At the hybrid DFT (HSE06) level, Fe on Ga's site in wurtzite GaN (P63mc) (in its lowest form at each charge) (remark: not checked against measurements) shows a (0/-) defect level above the top of the valence band of 2.74 eV, a shift per unit pressure of the (0/-1) defect level measured from the valence band edge, E_T − E_V of 13 meV/GPa and a pressure dependence of the (0/-1) level depth below E_C, d(E_C − E_T)/dP of 25 meV/GPa. Measurements on GaN (P63mc) find a defect level below the conduction band of 0.58 eV (for Fe, acceptor, Ga site, trap E3, DLTS activation energy). At the hybrid DFT (HSE06) level, Pd_{Mg} in B1 MgO (in its lowest form at each charge) (remark: not checked against measurements) shows a (0/-) defect level above the top of the valence band of 4.25 eV, a shift per unit pressure of the (0/-1) defect level measured from the valence band edge, E_T − E_V of 31 meV/GPa and a pressure dependence of the (0/-1) level depth below E_C, d(E_C − E_T)/dP of 33 meV/GPa. At the DD-r2SCAN level, Hfᵢ in baddeleyite-type HfO₂ (net spin 0 μB at charge +2 and 1 μB at charge +1) shows a (2+/+) defect level above the top of the valence band of 4.73 eV and a (2+/+) defect level below the bottom of the conduction band of 1.85 eV. At the hybrid DFT (HSE06) level, F_{S} in 3R-MoS₂ (on the 3a site with 3 Mo neighbours at a mean 2.40 Å) (remark: this method missed its lab check) shows a (+/0) defect level above the top of the valence band of 0.50 eV and a (+/0) defect level below the bottom of the conduction band of 0.84 eV. At the G₀W₀@r2SCAN + r2SCAN relaxation energies level, Fe_{Si} in 4H-SiC (on the 2b site with 4 C neighbours at a mean 1.89 Å) (remark: less sure for a partly filled d or f shell; the host's gap may be too narrow; not converged with the cell's size; not checked against measurements) shows a (+/0) defect level above the top of the valence band of 0.89 eV. According to r2SCAN+rVV10, substitutional Cl on the Te site in freestanding GaTe monolayer (remark: such values missed their lab check) has a (+/0) defect level above the top of the valence band of 1.21 eV, a (+/0) defect level below the bottom of the conduction band of 0.64 eV, a vacuum-referenced (+1/0) charge transition level of -4.33 eV, a (0/-) defect level above the top of the valence band of 1.48 eV, a (0/-) defect level below the bottom of the conduction band of 0.37 eV and a vacuum-referenced (0/-1) charge transition level of -4.06 eV. According to hybrid DFT (HSE06), N_{Si} in zinc-blende Si₀.₅Ge₀.₅ (an ordered alloy, in its lowest form at each charge) (remark: not checked against measurements) has a (+/0) defect level above the top of the valence band of 0.49 eV, a shift per unit pressure of the (+1/0) defect level measured from the valence band edge, E_T − E_V of 3 meV/GPa and a pressure dependence of the (+1/0) level depth below E_C, d(E_C − E_T)/dP of -21 meV/GPa. According to DFT (r2SCAN), an extra Bi atom in organosilicate glass (SiCOH) with CH₂ as a quarter of its bridges (mean over cells' lowest sites) (remark: not checked against measurements; the glass is a bond-switching model; inside a band) has a (3+/2+) defect level above the top of the valence band of -0.69 eV. According to hybrid DFT (HSE06), H_ad–Co_W complex, free-standing 2H-phase WS₂ single layer (remark: such values missed their lab check) has a (-/2-) defect level above the top of the valence band of 2.51 eV, a (-/2-) defect level below the bottom of the conduction band of -0.15 eV and a vacuum-referenced (-1/-2) charge transition level of -3.60 eV. At the r2SCAN with HSE06 band edges level, Wᵢ in ordered In₀.₁₂₅Al₀.₈₇₅N (Cm, no. 8) (an ordered alloy) (remark: a lower state may be missing; spin-orbit coupling matters here, and is left out; less sure for a partly filled d or f shell; a charge may not be stable; an unsure finite-size correction; the host's gap may be too narrow) shows a (6+/5+) defect level above the top of the valence band of 0.08 eV, a (6+/5+) defect level below the bottom of the conduction band of 4.45 eV, a (5+/4+) defect level above the top of the valence band of 0.22 eV and a (5+/4+) defect level below the bottom of the conduction band of 4.31 eV. According to hybrid DFT (HSE06), substitutional N on the S site of freestanding single-layer Janus MoSSe (2H phase) (remark: such values missed their lab check) has a (0/-) defect level above the top of the valence band of 1.10 eV, a (0/-) defect level below the bottom of the conduction band of 1.00 eV and a vacuum-referenced (0/-1) charge transition level of -4.96 eV. At the DFT (r2SCAN) level, Cuᵢ in sapphire (Al₂O₃) (in its lowest form at each charge) (remark: not checked against measurements) shows a (2+/+) defect level above the top of the valence band of 2.09 eV, a shift per unit pressure of the (+2/+1) defect level measured from the valence band edge, E_T − E_V of -8 meV/GPa and a pressure dependence of the (+2/+1) level depth below E_C, d(E_C − E_T)/dP of 57 meV/GPa. According to HISS, Hᵢ in α-quartz SiO₂ (net spin 1 μB at charge 0 and 0 μB at charge -1) (remark: one charge is never the lowest (negative U); this method missed its lab check) has a (0/-) defect level above the top of the valence band of 5.50 eV and a (0/-) defect level below the bottom of the conduction band of 3.47 eV. At the DD-RSH-CAM level, O_{F} in rutile MgF₂ (P4₂/mnm, no. 136) (remark: the host's gap may be too wide; this method missed its lab check) shows a (0/-) defect level above the top of the valence band of 8.96 eV and a (0/-) defect level below the bottom of the conduction band of 5.25 eV. At the DFT (r2SCAN) level, O_{N} in BN (F-43m, no. 216) (in its lowest form at each charge) (remark: not checked against measurements) shows a (+/-) defect level above the top of the valence band of 4.80 eV, a shift per unit pressure of the (+1/-1) defect level measured from the valence band edge, E_T − E_V of 13 meV/GPa and a pressure dependence of the (+1/-1) level depth below E_C, d(E_C − E_T)/dP of -10 meV/GPa. At the DD-RSH-CAM level, Pdᵢ in tetragonal ZrO₂ (remark: a lower state may be missing; less sure for a partly filled d or f shell; this method missed its lab check) shows a (4+/2+) defect level above the top of the valence band of 2.56 eV, a (4+/2+) defect level below the bottom of the conduction band of 4.11 eV, a (2+/+) defect level above the top of the valence band of 3.48 eV, a (2+/+) defect level below the bottom of the conduction band of 3.18 eV, a (+/0) defect level above the top of the valence band of 3.96 eV and a (+/0) defect level below the bottom of the conduction band of 2.71 eV. According to hybrid DFT (HSE06), a vacancy of O next to a vacancy of Zn in InGaZnO4 (P2/m) (with its cations ordered, in its lowest form at each charge) (remark: one charge is only metastable; not checked against measurements) has a (2+/+) defect level above the top of the valence band of 0.91 eV, a shift per unit pressure of the (+2/+1) defect level measured from the valence band edge, E_T − E_V of -12 meV/GPa and a pressure dependence of the (+2/+1) level depth below E_C, d(E_C − E_T)/dP of 35 meV/GPa. At the r2SCAN with HSE06 band edges level, Pt_{Si} in β-Si₃N₄ (remark: spin-orbit coupling matters here, and is left out; less sure for a partly filled d or f shell; an unsure finite-size correction; the host's gap may be too narrow) shows a (3-/4-) defect level above the top of the valence band of 4.37 eV and a (3-/4-) defect level below the bottom of the conduction band of 1.39 eV. According to DFT (r2SCAN), the V_{Ge}–Fᵢ center in Ge-I (net spin 1 μB at charge 0 and 2 μB at charge -1) (remark: the spin is unsure; depends on the cell's size; this method missed its lab check) has a (0/-) defect level above the top of the valence band of 0.17 eV and a (0/-) defect level below the bottom of the conduction band of 0.28 eV. At the hybrid DFT (HSE06) level, Ta on Mo's site beside a vacancy of Te in free-standing monolayer 2H-MoTe2 (remark: the defect holds the carrier little better than the perfect sheet does; such values missed their lab check) shows a (-/2-) defect level above the top of the valence band of 1.79 eV, a (-/2-) defect level below the bottom of the conduction band of -0.22 eV and a vacuum-referenced (-1/-2) charge transition level of -3.42 eV. At the DD-PBE0 on r2SCAN geometries level, a single Al impurity atom in H-free SiOC glass with 9% C (mean over cells' lowest sites) (remark: not checked against measurements; the glass is a bond-switching model) shows a (3+/+) defect level above the top of the valence band of 2.98 eV and a (+/0) defect level above the top of the valence band of 4.57 eV. At the DD-RSH-CAM level, As_{Pb} in tetragonal perovskite PbTiO₃ (remark: a lower state may be missing; a charge may not be stable; this method missed its lab check) shows a (0/-) defect level above the top of the valence band of 3.80 eV and a (0/-) defect level below the bottom of the conduction band of 0.08 eV. At the hybrid DFT (HSE06) level, B_{Si} in HfSiO₄ (I4₁/amd, no. 141) (remark: the carriers may be the host's own; a charge may not be stable; the host's gap may be too narrow; not checked against measurements) shows a (2+/+) defect level above the top of the valence band of 0.44 eV and a (2+/+) defect level below the bottom of the conduction band of 6.77 eV. At the DD-RSH-CAM level, interstitial Li in cubic Sc2O3 (Ia-3) (remark: a lower state may be missing; the carriers may be the host's own; the host's gap may be too wide; this method missed its lab check) shows a (+/0) defect level above the top of the valence band of 6.44 eV and a (+/0) defect level below the bottom of the conduction band of 0.83 eV.